According to r²SCAN+rVV10 and r²SCAN, tetragonal Cd₃Hg₂SeS₄ (No. 119) (remark: signs depend on the cell's orientation) has a piezoelectric strain constant d15 of -18.5 pC/N and a piezoelectric strain constant d31 of -8.5 pC/N. At the r²SCAN level, MgBeSn2P4 (I-4) (remark: signs depend on the cell's orientation) shows a piezoelectric strain constant d14 of 0.9 pC/N, a piezoelectric strain constant d15 of -0.4 pC/N, a piezoelectric strain constant d31 of -0.6 pC/N and a piezoelectric strain constant d36 of 0.1 pC/N. According to r²SCAN, orthorhombic CuCNH₂S₂ (No. 19) (remark: signs depend on the cell's orientation) has a piezoelectric strain constant d14 of -9.4 pC/N, a piezoelectric strain constant d25 of -3.2 pC/N and a piezoelectric strain constant d36 of 0.6 pC/N. According to r²SCAN+U and HSE06, rhombohedral TiIn₂MnO₆ (No. 146) (remark: signs depend on the cell's orientation) has a piezoelectric strain constant d11 of -4.4 pC/N, a piezoelectric strain constant d14 of 9.4 pC/N, a piezoelectric strain constant d15 of -13.4 pC/N, a piezoelectric strain constant d22 of -3.2 pC/N, a piezoelectric strain constant d31 of 0.0 pC/N and a piezoelectric strain constant d33 of -6.9 pC/N. At the r²SCAN+rVV10 and r²SCAN level, CuPt-ordered In₂AsP (No. 160) (remark: signs depend on the cell's orientation) shows a piezoelectric strain constant d15 of 0.4 pC/N, a piezoelectric strain constant d22 of 0.2 pC/N, a piezoelectric strain constant d31 of 0.2 pC/N and a piezoelectric strain constant d33 of -0.2 pC/N. According to r²SCAN+rVV10 and r²SCAN, Cs4Au6S5 (P31m) (remark: signs depend on the cell's orientation) has a piezoelectric strain constant d11 of -3.3 pC/N, a piezoelectric strain constant d15 of 0.3 pC/N, a piezoelectric strain constant d31 of -1.1 pC/N and a piezoelectric strain constant d33 of -2.2 pC/N. According to r²SCAN, orthorhombic NbRbB₂O₆ (No. 31) (remark: signs depend on the cell's orientation) has a piezoelectric strain constant d15 of 1.4 pC/N, a piezoelectric strain constant d24 of -2.8 pC/N, a piezoelectric strain constant d31 of 4.2 pC/N, a piezoelectric strain constant d32 of 0.9 pC/N and a piezoelectric strain constant d33 of -2.0 pC/N. At the r²SCAN+rVV10 and r²SCAN level, Ba(OH)2·H2O (Pmc21) (remark: signs depend on the cell's orientation) shows a piezoelectric strain constant d15 of -5.9 pC/N, a piezoelectric strain constant d24 of -12.0 pC/N, a piezoelectric strain constant d31 of -2.6 pC/N, a piezoelectric strain constant d32 of -4.9 pC/N and a piezoelectric strain constant d33 of 11.2 pC/N.